Simulation summary

According to DD-PBE0 on HSE06 geometries, Pt on Si's site in 4H-SiC in P63mc (4H polytype, charge -2, spin 1, on the hexagonal site of Si, about C3v symmetry, nucleus: Si with 4 C at 1.82 to 1.91 Å, 3.1 Å from the atom with the most spin, mean of 3 alike) (remark: the ground state is unsure; the isotropic part lacks core polarization) has an isotropic part of the ²⁹Si hyperfine tensor of 4.12 MHz and an anisotropic ²⁹Si hyperfine constant b (A∥ = a + 2b) of -0.36 MHz. At the DD-PBE0 on HSE06 geometries level, an Au<sub>Si</sub>-Bi<sub>Si</sub> pair in silicon (Si) (charge +1, spin 3/2, about C3v symmetry, nucleus: Si with 3 Si at 2.34 Å and 1 Bi at 2.62 Å, 4.41 Å from the atom with the most spin, mean of 3 alike) (remark: the ground state is unsure; the isotropic part lacks core polarization) shows an isotropic part of the ²⁹Si hyperfine tensor of -1.38 MHz and an anisotropic ²⁹Si hyperfine constant b (A∥ = a + 2b) of -2.37 MHz.